{"formula": "gaseous CH2=CHCN⁻", "case": "doublet, anion of: acrylonitrile", "xc": "ωB97X-D3(BJ)", "remark": "more diffuse functions might bind the anion more; the ion is at best metastable", "net Hirshfeld charge on the CH2 fragment [e]": -0.32, "net Hirshfeld charge on the CH fragment [e]": -0.21, "charge from Hirshfeld population analysis on the C atom with no H attached [e]": -0.04, "Hirshfeld charge of the nitrogen atom [e]": -0.44, "sum of Hirshfeld atomic spin populations over the CH2 group": 0.52, "sum of Hirshfeld atomic spin populations over the CH group": 0.23}
{"formula": "gaseous CH2CN⁻", "case": "singlet, anion of: cyanomethyl radical", "xc": "ωB97X-D3(BJ)", "net Hirshfeld charge on the CH2 fragment [e]": -0.44, "charge from Hirshfeld population analysis on the C atom with no H attached [e]": -0.08, "Hirshfeld charge of the nitrogen atom [e]": -0.48}
{"formula": "gaseous styrene", "xc": "ωB97X-D3(BJ)", "net Hirshfeld charge on the CH2 fragment [e]": 0.00, "least positive Hirshfeld (stockholder) charge carried by any one CH group [e]": 0.00, "most positive Hirshfeld charge on a single CH group [e]": 0.01, "charge from Hirshfeld population analysis on the C atom with no H attached [e]": -0.01}
{"formula": "gaseous CH2OH", "case": "name: hydroxymethyl radical", "xc": "ωB97X-D3(BJ)", "net Hirshfeld charge on the CH2 fragment [e]": 0.01, "net Hirshfeld charge on the OH fragment [e]": -0.01, "sum of Hirshfeld atomic spin populations over the CH2 group": 0.80, "sum of Hirshfeld atomic spin populations over the OH group": 0.20}